First-principles data

[an optimally tuned hybrid (PBE-based, with a spin-orbit correction)] rhombohedral MgZnAl4O8 (R-3m): theoretical excess of the least direct gap over the band gap, by the optimally tuned hybrid = 0.00 eV
[an optimally tuned hybrid (PBE-based, with a spin-orbit correction)] rock-salt SrO (Fm-3m): theoretical excess of the least direct gap over the band gap, by the optimally tuned hybrid = 0.05 eV
[an optimally tuned hybrid (PBE-based, with a spin-orbit correction)] orthorhombic Al5As3S3 (Pna2_1): theoretical excess of the least direct gap over the band gap, by the optimally tuned hybrid = 0.00 eV
[an optimally tuned hybrid (PBE-based, with a spin-orbit correction)] monoclinic CuCdGaS3 (Cm): theoretical excess of the least direct gap over the band gap, by the optimally tuned hybrid = 0.00 eV
[an optimally tuned hybrid (PBE-based, with a spin-orbit correction)] tetragonal TiGe2O6 (P4_2/mnm): theoretical excess of the least direct gap over the band gap, by the optimally tuned hybrid = 0.00 eV
[an optimally tuned hybrid (PBE-based, with a spin-orbit correction)] orthorhombic Zn2OH(OH) (Pmn2_1): theoretical excess of the least direct gap over the band gap, by the optimally tuned hybrid = 0.55 eV
[an optimally tuned hybrid (PBE-based, with a spin-orbit correction)] β-Y2Si2O7 (C2/m): theoretical excess of the least direct gap over the band gap, by the optimally tuned hybrid = 0.00 eV
[an optimally tuned hybrid (PBE-based, with a spin-orbit correction)] MgBe3Po2Te2 (P3m1): theoretical excess of the least direct gap over the band gap, by the optimally tuned hybrid = 0.51 eV